Simulation summary

[rev-vdW-DF2] (110) face of bare molybdenum, ordered monolayer of the phosphonic acid C12H24F3O3P (R-PO(OH)2 → RPO3H* + ½ H2, R = 12,12,12-trifluorododecyl), coverage 4.77 molecules nm⁻², 1 per surface cell (remark: this kind of calculation missed its lab check; such tilts were far too large): tail-group tilt (from surface normal) = 33 deg
[rev-vdW-DF2] (110) face of bare tungsten, ordered monolayer of the amine C6H7N (R-NH2 → RNH2*, R = phenyl), coverage 3.54 molecules nm⁻², 1 per surface cell (remark: this kind of calculation missed its lab check; such tilts were far too large): tail-group tilt (from surface normal) = 51 deg
[rev-vdW-DF2] pristine (1̄11) facet of monoclinic-phase HfO₂, ordered monolayer of the alcohol C12H26O (R-OH → RO* + H*, R = dodecyl, H* on a surface anion), coverage 2.29 molecules nm⁻², 1 per surface cell (remark: this kind of calculation missed its lab check; such tilts were far too large): tail-group tilt (from surface normal) = 67 deg
[rev-vdW-DF2] (0001) face of bare ruthenium, ordered monolayer of the carboxylic acid C11H5F17O2 (R-COOH → RCOO* + ½ H2, R = 1H,1H,2H,2H-perfluorodecyl), coverage 2.27 molecules nm⁻², 1 per surface cell (remark: this kind of calculation missed its lab check; such tilts were far too large): tail-group tilt (from surface normal) = 57 deg
[rev-vdW-DF2] hydroxylated α-Al2O3(0001), with 15.3 bridging OH per nm², ordered monolayer of the silanetriol C12H28O3Si (O-H* + R-Si(OH)3 → O-Si(OH)2R* + H2O, R = dodecyl), 5.11 molecules per nm², 1 per cell (remark: this kind of calculation missed its lab check; such tilts were far too large; the silanes aren't cross-linked): tail-group tilt (from surface normal) = 3 deg